DFT results

When TiMoS₃ (P2₁/m) ((001) biaxial strain, ε = -2.25%) is calculated with r2SCAN, the largest Mo–ligand distance in the first coordination shell is 2.784 angstrom and the lattice strain perpendicular to the (001) planes is 1.369 %.